Calculated properties

Within DFT-r2SCAN, TbPdSb₂ (P4/nmm, No. 129) is found to have a ratio of absorption cross-section to particle volume for a small sphere suspended in water at wavelengths of 400 to 700 nm of 20 μm²/μm³ and a ratio of absorption cross-section to particle volume for a small sphere suspended in water at wavelengths of 700 to 1350 nm of 5.2 μm²/μm³.
BaSr₂Ag₉ (R3̄m, No. 166) was studied in DFT-r2SCAN, where its ratio of absorption cross-section to particle volume for a small sphere suspended in water at wavelengths of 400 to 700 nm equals 49 μm²/μm³ and its ratio of absorption cross-section to particle volume for a small sphere suspended in water at wavelengths of 700 to 1350 nm equals 3.5 μm²/μm³.
YH₃ (Fm3̄m, No. 225) was studied in DFT-r2SCAN, where its ratio of absorption cross-section to particle volume for a small sphere suspended in water at wavelengths of 400 to 700 nm equals 13 μm²/μm³ and its ratio of absorption cross-section to particle volume for a small sphere suspended in water at wavelengths of 700 to 1350 nm equals 3.9 μm²/μm³.
Within r²SCAN+rVV10, Th₆PdSb₂ (P6̄2m, No. 189) is found to have a ratio of absorption cross-section to particle volume for a small sphere suspended in water at wavelengths of 400 to 700 nm of 18 μm²/μm³ and a ratio of absorption cross-section to particle volume for a small sphere suspended in water at wavelengths of 700 to 1350 nm of 3.1 μm²/μm³.
Hf₄Mn (I4/m, No. 87) was studied in DFT-r2SCAN, where its ratio of absorption cross-section to particle volume for a small sphere suspended in water at wavelengths of 400 to 700 nm equals 11 μm²/μm³ and its ratio of absorption cross-section to particle volume for a small sphere suspended in water at wavelengths of 700 to 1350 nm equals 5.4 μm²/μm³.
LaNi₂Pt (R3̄m, No. 166) was studied in DFT-r2SCAN, where its ratio of absorption cross-section to particle volume for a small sphere suspended in water at wavelengths of 400 to 700 nm equals 17 μm²/μm³ and its ratio of absorption cross-section to particle volume for a small sphere suspended in water at wavelengths of 700 to 1350 nm equals 4.5 μm²/μm³.
Within DFT-r2SCAN, Sr₂NiPtN (P4/mmm, No. 123) is found to have a ratio of absorption cross-section to particle volume for a small sphere suspended in water at wavelengths of 400 to 700 nm of 20 μm²/μm³ and a ratio of absorption cross-section to particle volume for a small sphere suspended in water at wavelengths of 700 to 1350 nm of 4.2 μm²/μm³.
Y4GaC2S (P-6m2) was studied in DFT-r2SCAN, where its ratio of absorption cross-section to particle volume for a small sphere suspended in water at wavelengths of 400 to 700 nm equals 21 μm²/μm³ and its ratio of absorption cross-section to particle volume for a small sphere suspended in water at wavelengths of 700 to 1350 nm equals 6.1 μm²/μm³.